Calculated properties

indium gallium aluminum phosphide (InGaAl2P4) (Cm, no. 8), (010) face, 3.9 Å thick film
functional: LAK
remark: doubtful: it includes the strain energy of another functional's geometry
E_surf: 0.72 J/m2

VMoCoNi3 intermetallic (C2, no. 5)
functional: DFT (PBE)
D(E) averaged from about 0.4 eV below to about 0.4 eV above E_F: 0.991 states/eV per atom
formation energy referenced to the C2/m phases of VMoNi4 and VMoCo4: 6.153 meV atom⁻¹

Sn3Te4Se2, free-standing 2D crystal
functional: revPBE
ionisation energy: 5.31 eV

SnGeSi2O8 (P1, no. 1)
functional: MACE-MPA-0 (machine-learned potential)
average volume per atom: 17.7 Å³/atom

ruthenium nickel silicide (RuNiSi) (Pm, no. 6), neutral silicon vacancy defect (VSi) (site 2 of 4), 24-atom supercell, referenced to the pure elements
functional: DFT (r2SCAN)
remark: doubtful: it includes the strain energy of another functional's geometry
E_f: 2.62 eV

NbSiC2 (P63mc), P substituting for C (next to 3 Nb and 1 Si), 1 in 16
functional: r2SCAN+D3(BJ)-ATM
substitutional energy: 0.51 eV

copper tin oxide (CuSn5O6) (P4mm, no. 99), gallium on the tin site (GaSn) (site 3 of 5), Ga doping level: 20%
functional: DFT (LDA)
D(E) averaged from about 0.4 eV below to about 0.4 eV above E_F: 0.131 states/eV per atom

θ-Al2O3 (001), 10.9 Å thick film
functional: DFT (PBEsol)
E_surf: 1.66 J/m2
measured: Al2O3 (phase not stated): mean surface energy = 0.905 J/m² (polycrystal)